DFT results

Calculations on a lone Ti adatom at a step of Pt(100) whose edge runs along a close-packed row with transition-state theory on RPBE with r2SCAN+rVV10's prefactor (remark: the same calculation in r2SCAN+rVV10 missed its lab check on barriers; the adatom is metastable, as it's lower once it enters or rearranges the surface; the prefactor is assumed, and may be tenfold off) yield a push-out rate per path for descending the step at 25 °C of 1e+08 s⁻¹, a push-out rate per path for descending the step at 100 °C of 8.6e+08 s⁻¹, a push-out rate per path for descending the step at 250 °C of 9.6e+09 s⁻¹ and a push-out rate per path for descending the step at 400 °C of 3.7e+10 s⁻¹.